PBEsol on r2SCAN geometries run on NiSi (Pnma), Bi on Ni's site, rich limits set by the pure elements or spontaneous vacancies, ignoring other compounds (remark: not checked against measurements) finished: dissolution energy of Bi from bulk Bi (Ni-rich) = 6.22 eV, dissolution energy of Bi from bulk Bi (Si-rich) = 5.04 eV
RPBE on rescaled r2SCAN geometries run on tungsten monocarbide (WC) (P-6m2), F bound to the W vacancy, F coordination: 2 W + 6 C, incl. E_f(V_W) vs. elemental W, F source: HF, H2 released (remark: not checked against measurements) finished: solution energy without ZPE correction = 8.21 eV, ΔE_sol (with r2SCAN ZPE correction) = 8.19 eV
rev-vdW-DF2 on r2SCAN+rVV10 geometries run on amorphous GeSe2, one He atom, at one cell's lowest site, centred 3.69 Å from the nearest atom of the undisturbed glass, closest contact He to Se 3.70 Å (remark: not checked against measurements; a learned potential made the glass) finished: energy of solution from the gas phase (negative if energetically favourable) = -0.05 eV
DFT (r2SCAN) run on extra Ti atom in amorphous SiOₓ with x = 1.5, charge q = +1, EF − E_VBM = Eg/2, mean of the per-cell minimum-energy sites (remark: not checked against measurements; the glass is a bond-switching model; charge or spin leaves the guest in some cells; the glass settled further in some cells) finished: solution energy with respect to elemental bulk Ti = 1.69 eV, dissolution energy with respect to a free Ti atom = -2.95 eV
DFT (r2SCAN) run on niobium(III) nitride (NbN) (P-6m2), F bound to the Nb vacancy, F coordination: 2 Nb + 4 N, incl. E_f(V_Nb) vs. elemental Nb, F source: HF, H2 released (remark: not checked against measurements) finished: solution energy without ZPE correction = 4.18 eV, heat of solution with zero-point correction = 4.15 eV
DFT (r2SCAN) run on amorphous Ta36Si14N50 with one added V atom, seeded in the largest open-volume sites and relaxed, site-averaged (remark: not checked against measurements; a learned potential made the glass; the glass settled further at some sites; an estimate, as the glass settled further at some sites) finished: solution energy with respect to elemental bulk V = -0.51 eV
r2SCAN+rVV10 on r2SCAN geometries run on amorphous La2Si2O7 with one added Ni atom, charge q = +1, EF − E_VBM = Eg/2, mean of the per-cell minimum-energy sites (remark: not checked against measurements; a learned potential made the glass; the glass settled further in some cells) finished: solution energy with respect to elemental bulk Ni = 0.72 eV, dissolution energy with respect to a free Ni atom = -4.12 eV
optB86b-vdW on r2SCAN geometries run on trinickel silicide (Ni3Si) (Pm-3m), vanadium substitutional on silicon (remark: not checked against measurements) finished: dissolution energy of V with elemental bulk V and Si as reference states = 0.86 eV